Simulation summary

[PBEsol] fcc Ti: crystal density = 4.789 g/cm3, mean distance to the closest neighbouring atom = 2.863 Å, length of lattice vector a = 4.049 Å, shortest Ti nearest-neighbor distance = 2.863 Å; vs measured: Ti (P63/mmc): density = 4.5 g/cm³ (298 K); Ti (fcc, Fm-3m): a = 4.02 Å (film, nanostructure, nanocrystalline, initial growth stage, ion-beam sputtered)